First-principles data

1. amorphous ternary oxide containing indium and zinc in a mole ratio of 1 to 1, Zn atom (bonded to 4 O; 3.83 Å from the defect) at interstitial H (charge +1; as a hydroxyl; nearest metals In at 2.6 Å, In at 2.7 Å, In at 2.8 Å, Zn at 3.0 Å and In at 3.1 Å): DFT (r2SCAN) (remark: not checked against measurements; a learned potential made the glass; without the cell's charged background, about 0.2 eV higher per unit of positive charge; with the core hole its sign may differ) initial-state contribution to the Zn 1s binding energy shift from the average over Zn atoms in the defect-free film 0.20 eV, Zn 1s binding energy shift without final-state effects, relative to the same atom in the absence of the defect 0.14 eV
2. amorphous-phase Al₃O₃N, reaction Al-N + H2 → Al-H + H-N of one molecule with one Al-N bond, one representative site: d(Al–N) = 1.89 Å, attacked Al neighbors 1 O + 3 N, leaving N neighbors 4 Al, ∠Al–N–Al = 82°, 88°, 114° from this bond: rev-vdW-DF2 on r2SCAN+rVV10 geometries (remark: barely checked against measurements; a learned potential made the glass; other bonds change too; probably about 0.2 eV too low, to judge by coupled cluster on molecules; the search is unsure in glasses with a metal; the attacked bond doesn't fully break) ΔE‡ (relative to the separated gas molecule and glass) 2.86 eV, activation barrier ΔE‡ referenced to the molecule's most stable precursor state at the bond 0.78 eV
3. wz-AlN:Ga,La with 8.33% Ga and 8.33% La as percentages of all cation sites, zero stress, one Al₄₀Ga₄La₄N₄₈ SQS supercell, coherent switching path through the planar layered-hexagonal structure: DFT (LDA) (remark: the same calculation in r2SCAN+rVV10 missed its lab check; real films switch at far lower fields) intrinsic coercive field for forward switching, from the steepest slope of the energy path 30.8 MV/cm, intrinsic E_c from the steepest slope of the path (backward) 30.0 MV/cm
4. Zr-doped GaAs (F-43m, 3.4×10²⁰ cm⁻³, 1.56% of Ga sites substituted), non-SOC calculation, ordered array of neutral impurities, host at its undoped r2SCAN lattice constants: DFT (r2SCAN) (remark: the same calculation in HSE06 missed its lab check; dopant states pin the Fermi level, so the carrier count is an estimate) calculated dopant-induced band-gap change ΔE_g between host-derived band edges 0.072 eV
5. formation of IrH(C₂H₅)I(PF₃)₃ from IrH(PF₃)₃ and CH₃CH₂I by gas-phase oxidative addition: ωB97X-D3(BJ) C···I distance for the cleaved bond in the product 3.37 Å, Mayer bond order of the broken C-I bond in the product 0.04, r(Ir–C) for the bond formed in the product 2.17 Å, BO_Mayer(Ir–C) of the new bond in the product 0.82, r(Ir–I) for the bond formed in the product 2.67 Å, BO_Mayer(Ir–I) of the new bond in the product 0.71
6. perovskite-phase BaTiO₃ with Na occupying 2 of the Ba sites and Nb occupying 2 of the Ti sites in 8 formula units, Cm structure, one quasi-random supercell, no external stress, pseudo-cubic axes a, b, c from shortest to longest: PBEsol on r2SCAN+rVV10 geometries (remark: not checked against measurements) ⟨Z*_aa⟩ of Na 1.19 e, average Born dynamical charge of Na along b 1.19 e, mean sodium Born dynamical charge along c 1.18 e, ⟨Z*_aa⟩ of Ba 2.72 e, average Born dynamical charge of Ba along b 2.72 e, mean barium Born dynamical charge along c 2.84 e
7. non-crystalline In–Ga–Zn oxide with [In]:[Ga]:[Zn] = 1:3:2, O atom (bonded to 2 Ga and 1 Zn; 3.05 Å from the defect) at an O vacancy (charge 0; the missing O was bonded to 1 In and 2 Zn; nearest metals Zn at 1.8 Å, In at 1.8 Å, Zn at 1.8 Å, In at 3.4 Å and In at 3.4 Å): LAK on r2SCAN geometries (remark: such values missed their lab check; a learned potential made the glass) ¹⁷O NMR quadrupolar coupling parameter C_Q 5.24 MHz
8. Si(111), with one H on each top Si atom, reaction Si-H* + SiH(NMe2)3 → Si-SiH(NMe2)2* + HNMe2 (ligand exchange on a hydrogen-ended surface), 1.15 nm² cell: r2SCAN+rVV10 (remark: the saddle covers only part of the step; so low a frequency is only rough) lower limit of the transition-state imaginary vibrational frequency 77 cm-1
9. β-Si₃N₄, boron replacing silicon adjacent to carbon replacing silicon (B_Si–C_Si), spin magnetic moments of 1 and 0 μB in charge states 0 and -1, respectively, metastable in charge state -1: DFT (r2SCAN) (remark: the pair isn't bound at some charges; such energies were too low in their lab check) vertical optical emission energy, conduction band to defect, charge 0 before capture 3.02 eV, optical ionization energy (vertical) for hole detrapping from charge 0 1.96 eV
10. gas-phase dissociation VCl3(OSiMe3)⁻ → VCl3 + OSiMe3⁻: ωB97M-V//ωB97X-D3(BJ) (remark: not checked against measurements) dissociation energy at 0 K 4.57 eV
11. BN (space group F-43m), Mn on B's site, charge +2, spin 1, about Td symmetry, nucleus: N with 3 B at 1.58 Å and 1 Mn at 1.73 Å, 1.73 Å from the atom with the most spin, mean of 4 alike: hybrid DFT (HSE06) isotropic hyperfine parameter A_iso of ¹⁴N -3.70 MHz, ¹⁴N anisotropic hyperfine constant b (A∥ = a + 2b) -2.66 MHz, quadrupolar coupling constant C_Q for nitrogen-14 1.31 MHz, η_Q 0.00, atomic spin population (Voronoi partitioning) -0.066 electrons, spin-up minus spin-down s occupation in the atom's PAW sphere -0.004 electrons
12. N at an O vacancy near the interface of amorphous Al₂O₃ with ZnO(112̄0), depth in a-Al₂O₃ = 0.5 Å, relative to interface 1: hybrid DFT (HSE06) (remark: one site in one model; includes a wider rearrangement of the stack; this method missed its lab check) ε(+1/0) − E_VBM, ZnO 1.87 eV
13. ZrC (zirconium carbide) (space group Fm3̄m, No. 225), vacancy-mediated migration of niobium, substitutional on the Zr site, paired with V_Zr: DFT (r2SCAN) Bader charge on Nb at the saddle point 1.15 e, m_Nb at the TS 0.34 μ_B, relaxation volume ΔV_rel at the transition state 3.9 Å³, shortest Nb-C interatomic distance at the saddle point 2.05 Å
14. amorphous ternary oxide containing indium and zinc in a mole ratio of 1 to 5, In atom (neighbours O at 2.13, 2.13, 2.15, 2.19 and 2.20 Å; nearest metal Zn at 2.96 Å; 5.37 Å from the defect) at an O vacancy with one H 2.0 Å away (charge 0; as H on metal; the missing O was bonded to 4 Zn; the metals nearest to the vacant site are Zn at 1.9 Å, Zn at 1.9 Å, Zn at 2.3 Å, Zn at 2.4 Å and Zn at 3.4 Å): HSE06 on r2SCAN geometries (remark: not checked against measurements; a learned potential made the glass; it may ionize in a larger cell; this method's Ga and In couplings were 30 to 70% too small in two measured radicals; the isotropic part lacks core polarization; this form is never the stable one in HSE06) isotropic ¹¹⁵In HFCC 54.6 MHz, smallest-magnitude principal value of the ¹¹⁵In hyperfine tensor 53.6 MHz, A_mid(¹¹⁵In) (hyperfine principal value of intermediate magnitude) 53.7 MHz, ¹¹⁵In hyperfine interaction along the principal axis of strongest coupling 56.6 MHz
15. non-crystalline In–Ga–Zn oxide with [In]:[Ga]:[Zn] = 3:1:1, O atom (bonded to 1 In and 3 Zn; 3.29 Å from the defect) at an O vacancy holding one H (charge -1; as H on metal; the missing O was bonded to 2 In and 2 Zn; nearest metals Zn at 1.8 Å, Zn at 1.9 Å, In at 2.1 Å, In at 2.6 Å and Zn at 3.7 Å): HSE06 on r2SCAN geometries (remark: such values missed their lab check; a learned potential made the glass; it may ionize in a larger cell; metals trap two of the electrons, and in HSE06 such forms are almost never as stable as charge +1) ¹⁷O NMR quadrupolar coupling parameter C_Q 1.15 MHz
16. wurtzite GaN (space group P63mc), P on N's site next to Sc on Ga's site, net spin 1 μB at charge +1 and 0 μB at charge 0: hybrid DFT (HSE06) (remark: the pair isn't bound at some charges; such values missed their lab check) effective mode energy in charge state +1, one-dimensional +1/0 configuration coordinate 33 meV, Franck–Condon shift d_FC in charge state 0, from the geometry of charge state +1 0.56 eV, S_HR in charge state 0, from the geometry of charge state +1 12, effective mode energy in charge state 0, one-dimensional +1/0 configuration coordinate 39 meV, free-to-bound emission linewidth at 0 K (electron capture in charge state +1) 0.41 eV
17. cubic BN (F-43m) doped with O on 6.25% of the N sites (5.3×10²¹ cm⁻³), non-SOC calculation, ordered array of neutral impurities, host at its undoped r2SCAN lattice constants: HSE06 on r2SCAN geometries (remark: not checked against measurements) E_V(doped) − E_V(undoped) with the host cores aligned -0.238 eV, unfolded spectral weight of the valence band maximum 98 %, percentage contribution of oxygen to the valence band maximum (VBM) 3.7 %, E_C(doped) − E_C(undoped) with the host cores aligned -0.320 eV, spectral weight P_Km(k) of the conduction band edge state 98 %, O share of the CB edge 3.3 %
18. non-crystalline In–Ga–Zn oxide with [In]:[Ga]:[Zn] = 1:3:6, Zn atom (bonded to 4 O at 1.92 to 1.99 Å), defect-free, melt-quenched sample 5: HSE06 on r2SCAN geometries (remark: such values missed their lab check; a learned potential made the glass) ⁶⁷Zn NMR quadrupolar coupling parameter C_Q -19.3 MHz
19. non-crystalline In–Ga–Zn oxide with [In]:[Ga]:[Zn] = 3:2:1, Ga atom (bonded to 4 O; 3.40 Å from the defect) at an O vacancy holding two H (charge +2; as one H on metal and a hydroxyl; the missing O was bonded to 2 In and 1 Ga; nearest metals In at 2.0 Å, In at 2.1 Å, Ga at 2.8 Å, Ga at 3.0 Å and Ga at 3.4 Å): DFT (r2SCAN) (remark: not checked against measurements; a learned potential made the glass; without the cell's charged background, about 0.2 eV higher per unit of positive charge; with the core hole its sign may differ) initial-state contribution to the Ga 1s binding energy shift from the average over Ga atoms in the defect-free film -0.30 eV, Ga 1s binding energy shift without final-state effects, relative to the same atom in the absence of the defect -0.21 eV
20. near-interface In vacancy at Al₂O₃ on cation-terminated In₀.₅Ga₀.₅As(001), 9.3 Å into the In0.5Ga0.5As from interface 2, the lower cation-terminated (001) face of In0.5Ga0.5As against Al2O3, at a site bonded to 4 As: TASK (remark: one site in one model; the same calculation in HSE06 missed its lab check) ε(-2/-3) − E_VBM, In₀.₅Ga₀.₅As 0.61 eV
21. Cl/Al(111) at a coverage of 7.3 atoms/nm², recoil ejection of AlCl2 from the surface, 6.847 eV kick of the AlCl₂ group as a whole away from the surface along its normal, attached through 2 Al-Cl bonds, Al 2.07 Å below the topmost atom, 0.83 nm² cell at 0 K, one trajectory, fragment = kicked atoms with any co-departing ligands, minus dropped ones: r2SCAN molecular dynamics (remark: the fragment may still share charge with the slab where its flight was stopped) force pulling the departing fragment back at t = 14.95 fs 2.34 eV/Å, force pulling the departing fragment back at t = 29.46 fs 3.01 eV/Å, force pulling the departing fragment back at t = 48.85 fs 3.31 eV/Å, force pulling the departing fragment back at t = 71.98 fs 3.37 eV/Å, force pulling the departing fragment back at t = 113.08 fs 0.68 eV/Å
22. HfO₂ (polar orthorhombic Pca2₁) doped with Sc on 6.25% of the cation sublattice and charge-balanced by vacancies on 1.56% of O sites, biaxially strained (0%) (001) film, single Hf₃₀Sc₂O₆₃ SQS, coherent polarization reversal through the tetragonal structure: DFT (LDA) (remark: the same calculation in r2SCAN+rVV10 missed its lab check; real films switch at far lower fields) intrinsic coercive field for forward switching, from the steepest slope of the energy path 15.1 MV/cm, intrinsic E_c from the steepest slope of the path (backward) 14.6 MV/cm
23. SiH₂I₂ + CH₃C(O)OH → SiH₂IOC(CH₃)(O) + HI (gas-phase protonolysis): ωB97M-V//ωB97X-D3(BJ) (remark: this method missed its lab check on activation energies) enthalpy of activation at 298 K (singlet pathway, from separated reactants) 42.6 kJ mol⁻¹
24. SiBr₄ + CH₃CH₂OH → SiBr₃OCH₂CH₃ + HBr (gas-phase protonolysis): ωB97M-V//ωB97X-D3(BJ) (remark: this method missed its lab check on activation energies; part of the path wasn't followed, so the barrier may be higher) enthalpy of activation at 298 K (singlet pathway, from separated reactants) 48.4 kJ mol⁻¹
25. Cu-Al compound Cu₂Al₃ (space group P3̄m1, No. 164), O at a vacancy of Cu near Cu on Al's site, replacing one 1a Al atom: LAK + defect scattering theory (remark: not checked against measurements) orientationally averaged specific residual resistivity (dilute limit) 32.5 μΩ cm per at.%
26. bismuth diffusing along a symmetric Σ3 (111)[11̄0] tilt boundary in FCC copper: DFT-PBEsol (remark: the same calculation in r2SCAN missed its lab check) diffusion barrier of the Bi_CuV_Cu pair along [11̄0] 0.89 eV, diffusion barrier of the Bi_CuV_Cu pair along [112̄] 0.89 eV
27. MgF2(110), reaction MgI2* → Mg vacancy + MgI2(g) at a top Mg atom (originally bonded to 5 F), 1.58 nm² cell: ωB97M-V//r2SCAN+rVV10 (remark: not checked against measurements; a state may be metastable) ΔE_des of the etch product 3.73 eV
28. AlN (aluminum nitride), oxygen replacing nitrogen adjacent to silicon replacing aluminum (O_N–Si_Al), charge -1, spin 1/2, about Cs symmetry, nucleus: Al with 4 N at 1.88 to 1.90 Å, 3.26 Å from the atom with the most spin, mean of 2 alike: PBEsol on HSE06 geometries (remark: the isotropic part lacks core polarization) ²⁷Al Fermi contact coupling A_iso 27.5 MHz, axial part b of the aluminum-27 hyperfine interaction (A∥ = A_iso + 2b) 1.84 MHz
29. BCl3 adsorbed on amorphous Ta2O5 with 4.7 OH per nm², coverage 0.79 per nm², intact: ωB97M-V//r2SCAN+rVV10 (remark: not checked against measurements; one small patch, and a learned potential made the glass; the surface is metastable, as it has a lower form) adsorption energy (negative if bound) -1.66 eV
30. oxygen vacancy with incorporated nitrogen near the interface between amorphous SiO₂ and the amorphous InGaZnO₄ beneath it, depth in a-InGaZnO₄ = 6.3 Å, relative to interface 2: hybrid DFT (HSE06) (remark: one site in one model) net spin magnetic moment in charge state +1 0.00 μ_B, shortest interatomic distance from the N atom to a bonded neighbour, O, charge state +1 1.495 Å, IAO charge of the N atom, charge state +1 -0.77 e
31. 4H-SiC (space group P6₃mc, No. 186), aluminum replacing silicon adjacent to chlorine replacing carbon (Al_Si–Cl_C), 4H polytype, charge +1, spin 1/2, on the hexagonal site of C and the hexagonal site of Si, about Cs symmetry, nucleus: Si with 4 C at 1.88 to 1.90 Å and 1 Si at 2.62 Å, 2.62 Å from the atom with the most spin, mean of 2 alike: DD-PBE0 on HSE06 geometries (remark: the isotropic part lacks core polarization) ²⁹Si isotropic hyperfine coupling constant -26.3 MHz, silicon-29 dipolar hyperfine coupling constant (A∥ − A_iso)/2 -1.08 MHz
32. adsorbed SiF on Pt(111): rev-vdW-DF2 Bader charge on the adsorbate (net) 1.35 e, adsorption-induced work function shift Δφ for a surface area of 1.29 nm² per adsorbate 0.00 eV, largest harmonic frequency of the adsorbed species 910 cm-1